DFT results

With r²SCAN, we obtain for Sc6Sb2P in P-62m a principal EFG component V_zz at the Sb site of -1.04 ×10²¹ V/m², a η_Q(Sb) of 0.28, a Sb quadrupolar coupling magnitude of 13.7 MHz, a highest Sb NQR frequency of 4.04 MHz, a principal EFG component V_zz at the P site of -3.01 ×10²¹ V/m² and a η_Q(P) of 0.05.
Calculations on CsLiCeCl₆ in P3̄1c with r2SCAN+rVV10 yield a shortest Li–Cl bond length of 2.57 angstrom, a shortest Ce–Cl bond length of 2.63 angstrom and a shortest Cs–Cl bond length of 3.43 angstrom.
Calculations on alpha-Mg₂C₃ with r²SCAN yield a m_e*[100] of 0.39 m₀, an electron effective mass along b of 0.71 m₀ and an electron effective mass along c of 0.72 m₀.
With r²SCAN, we obtain for LaFe₁₀Si₂ in Immm a N_5d(E_F) of La in states/(eV·La atom) of 0.38, a N_4f(E_F) of La in states/(eV·La atom) of 0.088, a N_3d(E_F) of Fe in states/(eV·Fe atom) of 0.56 and a N_3p(E_F) of Si in states/(eV·Si atom) of 0.25.
Calculations on AgScSnSe3 in Cmcm with HSE yield a calculated E_g (direct) of 1.82 eV, a bandgap calculated with spin–orbit coupling (SOC) of 1.32 eV and a calculated spin-orbit-corrected direct band-gap energy of 1.76 eV.
Calculations on Ca₆Ag₁₆P in Im3̄m with r²SCAN yield a volume-normalised absorption cross-section of a small spherical particle in water over 400–700 nm of 36 μm²/μm³ and a volume-normalised absorption cross-section of a small spherical particle in water over 700–1350 nm of 4.2 μm²/μm³.
With r²SCAN, we obtain for Cu₇Ag in Fm3̄m an elastic shear modulus of 44.8 GPa, a Young's modulus of elasticity of 122 GPa, a ν of 0.37, a crystal density of 9.38 g/cm^3, a bulk modulus under hydrostatic loading of 152 GPa and a Ranganathan–Ostoja-Starzewski anisotropy index of 2.7.
With r2SCAN+rVV10, we obtain for Ru(NH3)2(NO)Cl3 in P21/c an effective hole mass along the ab-plane normal of 8.4 m₀, an effective hole mass parallel to b of 12 m₀ and a hole eff. mass (a direction) of 17 m₀.
With r²SCAN, we obtain for luzonite-type InGa3P4 in P-43m a conduction-band density-of-states effective mass of 0.17 m₀, an effective density of states for electrons at T = 300 K of 1.7e+18 cm⁻³, an energy of the next conduction band above the lowest one of 0.26 eV, an effective mass of holes of 0.47 m₀, a DOS effective mass m*_DOS (holes) of 1.6 m₀ and a valence band effective density of states N_v at 300 K of 4.9e+19 cm⁻³.
With r²SCAN, we obtain for Eu₂Mo₄O₁₅ in P1̄ a per-atom electron population of the occupied Eu(5d) states of 1.1, a centre of gravity of the occupied Eu 5d states with respect to the top of the valence band of -3.01 eV, a per-atom electron population of the occupied Eu(4f) states of 6.1, a centre of gravity of the occupied Eu 4f states with respect to the top of the valence band of -0.92 eV, a per-atom electron population of the occupied Mo(4d) states of 3.4 and a centre of gravity of the occupied Mo 4d states with respect to the top of the valence band of -3.83 eV.
With HSE, we obtain for KTlPu₂Br₈ in P2/m a calculated E_g (direct) of 3.15 eV.
With r2SCAN shifted to the HSE06 gap, we obtain for double perovskite La₂ZnRhO₆ a static index of refraction (electronic only) of 2.65, an optical permittivity ε_opt of 7.01, a n at 589 nm of 1.28, a double refraction at long wavelengths of 0.236, a birefringence (λ = 589 nm) of 1.071 and a threshold energy for direct absorption of 1 per micrometer of 1.57 eV.